AlGaRe$_2$Si$_2$ (P4mm)
functional: r2SCAN
calculated V(dE_g/dV): 0.72 eV
hydrostatic pressure coefficient of E$_g$: -3.2 meV per GPa
calculated change in the minimum direct gap per unit volumetric strain: 0.61 eV